Computed values

formula; method; remark; result
the gas-phase reaction InH2(OiPr) → InH2(OH) + propene; ωB97M(2)//PBE0-D3(BJ); not checked against measurements; ΔH(298 K) of reaction 59.3 kJ mol⁻¹
gas-phase reaction Al(CH3)ClI → AlClI + CH3; ωB97M(2)//PBE0-D3(BJ); not checked against measurements; enthalpy change for the reaction at 298 K 346.0 kJ mol⁻¹